Y2CrFe in R3m was studied in DFT (r2SCAN), where its formation enthalpy equals 0.22 eV per atom.

Within DFT (r2SCAN), NbMo3Ga2C2 in P3m1 is found to have a formation enthalpy of -0.24 eV per atom.

Within DFT (r2SCAN), ordered Ba2.5Ca0.5Au2 in C2/m is found to have a formation enthalpy of -0.62 eV per atom.

Within r²SCAN+rVV10, Na3CeAc2Se6 in C2/m is found to have a formation enthalpy of -1.98 eV per atom.

BaSr2Ga2Ge2 in Immm was studied in DFT (r2SCAN), where its formation enthalpy equals -0.69 eV per atom.

SrIr2SiAs in I4mm was studied in DFT (r2SCAN), where its formation enthalpy equals -0.82 eV per atom.

RbYHgTe3 in Cmcm was studied in r²SCAN+rVV10, where its formation enthalpy equals -1.17 eV per atom.

PoCl6F2 in P-1 was studied in r²SCAN+rVV10, where its formation enthalpy equals -0.90 eV per atom.

Within DFT (r2SCAN), MoRuP in P-62m is found to have a formation enthalpy of -0.52 eV per atom.

YSnTe3 in C2/m was studied in r²SCAN+rVV10, where its formation enthalpy equals -0.89 eV per atom.

Within DFT (r2SCAN), ordered In0.5Ga0.5 in P2_1/m is found to have a formation enthalpy of 0.05 eV per atom.

Within DFT (r2SCAN), SnNb5Se8 in C2/m is found to have a formation enthalpy of -0.85 eV per atom.